Calculated properties

hybrid DFT (HSE06) gives Ba24Nb15SbO64 [R3m] a theoretical band gap of 5.68 eV.

DFT (r2SCAN) predicts that La2Sc2Si2O [I4/mmm] has an elongation of the equilibrium shape of 1, a flatness of the equilibrium shape of 1.52, a share of the equilibrium shape on its main form of face of 35 %, a mean surface energy of the equilibrium shape of 1.06 J/m², a formation energy of a 5 nm particle of -1.375 eV per atom and a sphericity of the equilibrium shape of 0.90.